Formula; Space group; Theory; Result
CaAgAu2Ga; I-4m2, #119; r2SCAN meta-GGA; "⟨q_Bader⟩(Ca) 1.48 e; ⟨q_Bader⟩(Ag) -0.06 e; ⟨q_Bader⟩(Au) -0.91 e; ⟨q_Bader⟩(Ga) 0.42 e"
La6OsCl10; P-1, #2; r2SCAN+rVV10; "⟨q_Bader⟩(La) 1.71 e; ⟨q_Bader⟩(Os) -2.46 e; ⟨q_Bader⟩(Cl) -0.78 e"
LaYSbO2; I4mm, #107; r2SCAN meta-GGA; "⟨q_Bader⟩(La) 1.96 e; ⟨q_Bader⟩(Y) 2.11 e; ⟨q_Bader⟩(Sb) -1.28 e; ⟨q_Bader⟩(O) -1.39 e"
RaThAs2; R-3m, #166; r2SCAN+rVV10; "⟨q_Bader⟩(Ra) 1.35 e; ⟨q_Bader⟩(Th) 2.03 e; ⟨q_Bader⟩(As) -1.69 e"
K2NbBr2Cl4; C2/m, #12; r2SCAN+rVV10; "⟨q_Bader⟩(K) 0.88 e; ⟨q_Bader⟩(Nb) 2.13 e; ⟨q_Bader⟩(Br) -0.63 e; ⟨q_Bader⟩(Cl) -0.66 e"
Ni4GaSi; Pmc21, #26; r2SCAN meta-GGA; "⟨q_Bader⟩(Ni) -0.23 e; ⟨q_Bader⟩(Ga) 0.39 e; ⟨q_Bader⟩(Si) 0.54 e"
La2AgGa; P4/mmm, #123; r2SCAN meta-GGA; "⟨q_Bader⟩(La) 1.23 e; ⟨q_Bader⟩(Ag) -1.14 e; ⟨q_Bader⟩(Ga) -1.32 e"
Ba3ZnIn; Cmcm, #63; r2SCAN+rVV10; "⟨q_Bader⟩(Ba) 0.90 e; ⟨q_Bader⟩(Zn) -1.11 e; ⟨q_Bader⟩(In) -1.60 e"
Y2Pd2Si3; Cmcm; r2SCAN meta-GGA; "⟨q_Bader⟩(Y) 1.67 e; ⟨q_Bader⟩(Pd) -0.82 e; ⟨q_Bader⟩(Si) -0.57 e"
MgHfRhPd; F-43m, #216; r2SCAN meta-GGA; "⟨q_Bader⟩(Mg) 1.58 e; ⟨q_Bader⟩(Hf) 1.68 e; ⟨q_Bader⟩(Rh) -1.77 e; ⟨q_Bader⟩(Pd) -1.49 e"
Mg4Pd3Zn; P4/mmm; r2SCAN meta-GGA; "⟨q_Bader⟩(Mg) 1.57 e; ⟨q_Bader⟩(Pd) -1.69 e; ⟨q_Bader⟩(Zn) -1.23 e"
Ba2AgAl; P21/m; r2SCAN meta-GGA; "⟨q_Bader⟩(Ba) 1.07 e; ⟨q_Bader⟩(Ag) -1.54 e; ⟨q_Bader⟩(Al) -0.61 e"
CeTiO3Br; C2/m, #12; r2SCAN+U; "⟨q_Bader⟩(Ce) 2.12 e; ⟨q_Bader⟩(Ti) 2.38 e; ⟨q_Bader⟩(O) -1.26 e; ⟨q_Bader⟩(Br) -0.74 e"
Cu2InGa3; P-4m2; r2SCAN meta-GGA; "⟨q_Bader⟩(Cu) -0.47 e; ⟨q_Bader⟩(In) 0.38 e; ⟨q_Bader⟩(Ga) 0.19 e"
LuNpO3; Pnma, #62; r2SCAN+U; "⟨q_Bader⟩(Lu) 2.15 e; ⟨q_Bader⟩(Np) 2.11 e; ⟨q_Bader⟩(O) -1.42 e"
NaIn4I5; I4/m; r2SCAN+rVV10; "⟨q_Bader⟩(Na) 0.87 e; ⟨q_Bader⟩(In) 0.63 e; ⟨q_Bader⟩(I) -0.67 e"